Formula  Symmetry  Case  Theory  Remark  Result
clean AlAs(110)  -  reaction Te(C2H5)2(g) → TeC2H5* + C2H5* (dissociative adsorption; TeC2H5 goes to the As atom and C2H5 to the Al atom) at two bonded surface atoms (bare Al and bare As), 1.36 nm² cell  r²SCAN+rVV10  so low a frequency is only rough  lower bound on the transition state's imaginary frequency 61 cm-1
vapor-phase SiHCl insertion into a bond of SiH2Cl2 producing SiH2ClSiHCl2  -  -  ωB97X-D3(BJ)  -  activation entropy at 298 K and 1 bar (from separated reactants, singlet path) -165.2 J/(mol K); zero-point contribution to the activation enthalpy (from separated reactants, singlet path) 5.9 kJ/mol
amorphous In-Ga-Zn oxide (In:Ga:Zn = 5:1:6)  -  O atom (bonded to 1 In, 1 Ga and 1 Zn; to 1 In, 1 Ga and 2 Zn without the defect; 1.76 Å from the defect) at interstitial H (charge -1; as a hydroxyl; nearest metals Zn at 2.3 Å, Zn at 2.4 Å, Zn at 2.5 Å, In at 2.9 Å and Zn at 2.9 Å)  DFT-r2SCAN  not checked against measurements; a learned potential made the glass; it may ionize in a larger cell; metals trap two of the electrons, and in HSE06 such forms are almost never as stable as charge +1; includes a lasting rearrangement of the glass; without the cell's charged background, about 0.2 eV higher per unit of positive charge; with the core hole its sign may differ  initial-state O 1s binding-energy shift (relative to its element's mean in the defect-free film) 0.54 eV; initial-state O 1s binding-energy shift (relative to the same atom without the defect) -0.35 eV
Sn–O bond cleavage in Sn(OH)3-OSn(OH)3 (SnO2 cluster model) by HO2⁻ in aqueous solution with the anion's O–O bond left intact  -  3 further explicit waters, etchant at 1 mol/L, a path on which the metal first binds the new group  r²SCAN-D4/SMD//B3LYP-D4  this method missed its lab check; in ωB97M-V/SMD it lies below a neighboring minimum, so is no barrier from that side; includes the metal's uptake of water; the metal may hold too few waters; forms with a further bridge, which can be much lower, were left out  Gibbs energy of the second transition state relative to the separated reactants (H transfer, 25 °C) -165.2 kJ/mol
ordered Hf0.5Zr0.5O2  Pc  defect pair of a hydrogen interstitial defect and substitutional aluminum on the zirconium site (H_{i}–Al_{Zr}), polar orthorhombic phase, Hf and Zr in alternate (001) planes, charge -1, spin 1/2, about C1 symmetry, nucleus: O with 2 Zr at 2.11 to 2.30 Å and 2 Hf at 2.13 to 2.17 Å, 2.3 Å from the atom with the most spin  r²SCAN on HSE06 geometries  this charge is never the stable one; in a test radical the isotropic part was over 25% off the all-electron value  isotropic ¹⁷O hyperfine coupling a -12.3 MHz; axial ¹⁷O hyperfine coupling b (A∥ = a + 2b) -6.30 MHz
β-Si3N4(0001) with 6.0 NH2 and 6.0 NH per nm²  -  reaction N-Si(NCO)3* + NH3 → N-Si(NCO)2(NH2)* + HNCO (co-reactant's ligand exchange; following N-H* + Si(NCO)4 → N-Si(NCO)3* + HNCO; the grafted Si is bonded to one NH of the surface), 1.50 nm² cell  transition-state theory on HSE06-D3(BJ)//r²SCAN+rVV10  r2SCAN+rVV10 missed its lab check on barriers; a higher saddle may lie on the way; the products lie above the transition state  log10 of the rate of crossing the barrier in s⁻¹ (from the gas at 1 Torr, per free site, 100 °C) -1.7; log10 of the rate of crossing the barrier in s⁻¹ (from the gas at 1 Torr, per free site, 200 °C) -1.1; log10 of the rate of crossing the barrier in s⁻¹ (from the gas at 1 Torr, per free site, 300 °C) -0.8; log10 of the rate of crossing the barrier in s⁻¹ (from the gas at 1 Torr, per free site, 400 °C) -0.5; log10 of the rate constant of crossing the barrier in s⁻¹ (from the adsorbed state, 100 °C) 5.2; log10 of the rate constant of crossing the barrier in s⁻¹ (from the adsorbed state, 200 °C) 6.4
the gas-phase dissociation SbH2(NHtBu)⁺ → SbH2 + NHtBu⁺ (rearranged)  -  -  ωB97M-V//ωB97X-D3(BJ)  not checked against measurements; the ion is at best metastable  dissociation energy at 0 K -0.58 eV
gaseous Se(NEtMe)2  -  name: bis(ethylmethylamido)selenium  CCSD(T)//ωB97X-D3(BJ)  not checked against measurements  vertical ionization energy 7.92 eV
the aqueous cleavage of the Si-Si bond of SiHF2-SiH3 (a cluster model of silicon) by acid hydrolysis with H3O⁺  -  3 further explicit waters, etchant at 1 mol/L, an alternative to the lowest path found, direct path with no adduct  ωB97M-V/C-PCM//B3LYP-D4  this method missed its lab check; probably too high, as the hydronium must stay beside the bond  Gibbs energy barrier at 25 °C (largest rise from the reactants or any minimum reached first) 186.5 kJ/mol
SiH2(NHtBu)2 adsorbed on α-cristobalite SiO2(101) with 4.9 F per nm²  -  coverage 0.61 per nm², intact  HSE06-D3//r²SCAN+rVV10  not checked against measurements  adsorption energy (negative if bound) -0.68 eV
palladium monosilicide (PdSi)  Pnma  rearranged defect that replaces one Pd with C  DFT-r2SCAN  not checked against measurements; a lower pair with a displaced host atom isn't counted  formation energy relative to that of C's most stable site (extreme Pd-rich limit, where a native defect costs no energy) 0.00 eV; formation energy relative to that of C's most stable site (extreme Si-rich limit, where a native defect costs no energy) 0.00 eV; formation energy relative to that of C's most stable site (chemical potentials midway between their two extremes) 0.00 eV
gas-phase dissociative ionization e⁻ + AlCl(SMe) → AlCl + SMe⁺ (rearranged) + 2 e⁻  -  -  ωB97M-V//ωB97X-D3(BJ)  not checked against measurements  thermochemical threshold energy at 0 K 9.46 eV
a shorted capacitor of polar (Pca21) ZrO2 (001) between N-ended ZrN(111) electrodes  -  8 cation planes thick, rock-salt ZrN strained to fit the film, single domain, polarization counted from cubic fluorite  RPBE on r²SCAN+rVV10 geometries  the same calculation in HSE06 missed its lab check; the electrode is strained by up to 6.2%; an electrode reconstructed; an interface reacted  electron barrier (interface that the polarization points away from) 1.87 eV; electron barrier (interface that the polarization points toward) 1.29 eV; hole barrier (interface that the polarization points away from) 2.13 eV; hole barrier (interface that the polarization points toward) 2.71 eV
bare Ru(0001)  -  band of the symmetric B-Cl stretch of Cl bonded to B and Ru (mixed with the Ru-B stretch of B bonded to two Cl and three Ru; one mode per cell) at the reacting site after the step BCl3 → BCl2* + Cl*, 1.0 nm² cell  DFT-PBEsol  not checked against measurements; the product may have lower forms  infrared intensity (per cell, field normal to the surface) 1.9 km/mol
Si(001)/SiO2 interface, model 2  -  Si dangling bond (backed by three Si, a centre of the Pb family) with added H near the interface, 1.3 Å into the Si from interface 2  DFT-r2SCAN  one site in one model; a lower structure may be missing; the same calculation in HSE06 missed its lab check  passivation reaction energy (negative if exothermic) exchanging atoms with H2 molecules (Fermi level at mid-gap of Si) -1.08 eV
wurtzite aluminum nitride  -  defect pair of substitutional zirconium on the aluminum site and substitutional magnesium on the aluminum site (Zr_{Al}–Mg_{Al}), charge +1, spin 1/2, about Cs symmetry, nucleus: Al with 4 N at 1.87 to 1.91 Å, 1.91 Å from the atom with the most spin  r²SCAN on HSE06 geometries  the isotropic part lacks core polarization  isotropic ²⁷Al hyperfine coupling a -22.8 MHz; axial ²⁷Al hyperfine coupling b (A∥ = a + 2b) 0.72 MHz